Computed values

crystal & symmetry & case & theory & remark & result \\
\hline
m-HfO$_2$ & - & lutetium-on-hafnium substitution next to a tungsten-on-hafnium substitution, charge -1, spin 1, about C1 symmetry, nucleus: O with 1 W at 1.99 Å, 1 Hf at 2.03 Å and 1 Lu at 2.27 Å, 1.99 Å from the atom with the most spin & r²SCAN on HSE06 geometries & - & ¹⁷O nuclear quadrupole coupling e²Qq/h -2.52 MHz; spin density integrated over the atom's Voronoi cell 0.066 electrons \\
gaseous SbMe2(OiPr)⁻ & - & doublet, anion of: isopropoxodimethylantimony & ωB97X-D3(BJ) & the ion is at best metastable & zero-point vibrational energy (ZPVE) 4.581 eV \\
quartz (O$_2$Si) & P3$_2$21, No. 154 & aluminum-on-silicon substitution next to a fluorine-on-oxygen substitution, energetically preferred configuration in each charge state & HSEsol & the pair may not be bound; its two charges lie on unlike sites or axes; not checked against measurements & (0/-2) CTL above the VBM 6.71 eV; pressure coefficient of the (0/-2) transition level relative to the valence band maximum 6 meV/GPa; pressure coefficient of the depth of the (0/-2) charge transition level below the conduction band edge 98 meV/GPa \\
adsorbate-free Co(0001) surface & - & ordered monolayer of the alkyne C20H38 (R-C≡CH → RCC* + ½ H2, R = octadecyl), 4.76 × 10¹⁴ molecules/cm², 1 per cell & r²SCAN+rVV10 on rev-vdW-DF2 geometries & this kind of calculation missed its lab check; such changes were mostly too negative & coating-induced work function change -1.44 eV \\